Simulation summary

nickel beryllium boride (Ni₂Be₃B) [P6₃/mmc], ion: Ni, by: vacancy, directions: 1 by r²SCAN (on a learned potential's structures, which DFT didn't relax again where its forces were small, with any size correction from that potential's own relaxations) => V_Ni hopping barrier E_mig for the easiest percolating pathway 0.75 eV